Computed values

| formula | symmetry | case | method | remark | result |
|---|---|---|---|---|---|
| InP | - | nearest-neighbor N_P–H_i pair, charge 0, spin 1/2, about C3v symmetry, nucleus: P with 4 In at 2.55 to 2.56 Å, 6.34 Å from the atom with the most spin, mean of 3 alike | HSE06 | the isotropic part lacks core polarization | principal ³¹P hyperfine value (smallest in size) 44.3 MHz; principal ³¹P hyperfine value (middle in size) 45.0 MHz; principal ³¹P hyperfine value (largest in size) 59.5 MHz |
| bare GeO2(110) in the rutile structure | - | ordered monolayer of the alcohol C4H10O (R-OH → RO* + H*, R = butyl, H* on a surface anion), 3.74 molecules per nm², 2 per cell | BEEF-vdW on rev-vdW-DF2 geometries | not checked against measurements; sensitive to the slab's thickness; protons moved, so the layer isn't quite the equation's product | reaction energy per molecule (from the uncoated surface and the gas, negative if favourable) -1.27 eV |
| the aqueous cleavage of the Al-N bond of Al(OH)2(H2O)-NHAl(OH)2(H2O) (a cluster model of AlN) by HF2⁻ with NH4⁺ | - | 3 further explicit waters, etchant at 1 mol/L, its parts already together, a path on which the metal first binds the new group | PBE0-D3(BJ)/SMD//B3LYP-D4 | this method missed its lab check; includes the metal's uptake of water; the metal may hold too few waters; forms with a further bridge, which can be much lower, were left out | Gibbs energy of the product complex relative to the separated reactants (25 °C) -113.7 kJ/mol |
| Co_1 on Zn(0001) | - | - | r2SCAN+rVV10 | the adatom is metastable, as it's lower once it enters or rearranges the surface; functionals disagree on its spin | energy change on exchange with a surface atom -1.683 eV |
| (101)-oriented alpha-cristobalite SiO2 with a silanol number of 4.9 OH/nm2 (all single silanols) | - | reaction O-H* + B(NMe2)3 → O-B(NMe2)2* + HNMe2 (first ligand exchange), 1.63 nm² cell | HSE06-D3(BJ)//r2SCAN+rVV10 with a ωB97M-V cluster correction | not checked against measurements | adsorption energy before reaction (negative if bound) -0.81 eV; reaction energy (from the separated reactants to the separated products) -0.55 eV; reaction energy (from the separated reactants to the adsorbed products, before desorption) -0.77 eV; desorption energy of the gaseous product 0.22 eV |
| reaction Ni(CH2CHCH2)(Cp)* → Ni(CH2CCH2)(Cp)* + H* on Ni-terminated δ-Ni2Si(100) (axes b < a < c) precovered with 1.9 CH2CHCH2 per nm² | - | 1.05 nm² cell | optB88-vdW//rev-vdW-DF2 | the same calculation in rev-vdW-DF2 missed its lab check on clean surfaces' barriers; the layer rearranges into a higher form than its reference, and a lower one may exist; close to its periodic image, so may depend on the cell's size; DFT didn't follow the whole path; it binds differently on the clean surface | energy of the transition state less that on the clean surface, both relative to the gas 0.76 eV |
| CoTi | Pm-3m | C trapped at a vacancy of Ti, C next to 2 Co and 4 Ti, one Co atom moved from its own site to a site of Ti | r2SCAN+rVV10 on rescaled r2SCAN geometries | not checked against measurements; run without spin, though r2SCAN and PBEsol would make the crystal ferromagnetic; the whole cell distorts, so it may depend much on the cell's size; the whole cell distorts around the lone vacancy, so it may depend much on the cell's size; a site further from the vacancy may bind it more; the lone vacancy reconstructs, with one Co atom moved from its own site to a site of Ti | binding energy of interstitial C to the vacancy (positive if they attract, without zero-point energy) -0.12 eV; binding energy of interstitial C to the vacancy (positive if they attract, with zero-point energy from r2SCAN) -0.12 eV |
| amorphous InGaO_x (In/Ga = 1/1) | - | O atom (bonded to 2 In and 2 Ga; to 1 In and 2 Ga without the defect; 2.27 Å from the defect) at an O vacancy with one H 3.2 Å away (charge -1; as H on metal; the missing O was bonded to 1 In and 2 Ga; the metals nearest to the vacant site are In at 1.7 Å, Ga at 1.7 Å, Ga at 2.2 Å, Ga at 2.6 Å and Ga at 3.5 Å) | r²SCAN | such values missed their lab check; a learned potential made the glass; metals trap two of the electrons, and in HSE06 such forms are almost never as stable as charge +1; includes a lasting rearrangement of the glass | quadrupole coupling C_Q of ¹⁷O -2.16 MHz; field-gradient asymmetry η 0.71 |